Calculated properties

Q: What does PBEsol on HSE06 geometries give for the point defect Ta_Si in 4H-silicon carbide (4H polytype, charge -1, spin 1, on the quasi-cubic site of Si, about C3v symmetry, nucleus: C with 3 Si at 1.86 Å and 1 Ta at 2.21 Å, 2.21 Å from the atom with the most spin)?
A: The ¹³C isotropic hyperfine parameter a_iso is -8.84 MHz, the ¹³C anisotropic hyperfine parameter b (A∥ = a + 2b) is -0.09 MHz and the site spin magnetisation (Voronoi-cell integration) is 0.044 electrons.

Task: estimate the r2SCAN on HSE06 geometries result for Be on C's site next to N on C's site in C [Fd-3m] (charge 0, spin 1/2, about Cs symmetry, nucleus: C with 4 C at 1.53 to 1.56 Å, 2.42 Å from the atom with the most spin, mean of 2 alike) (remark: in a test radical the isotropic part was over 25% off the all-electron value).
Answer: ¹³C isotropic hyperfine parameter a_iso 20.5 MHz and ¹³C anisotropic hyperfine parameter b (A∥ = a + 2b) 5.20 MHz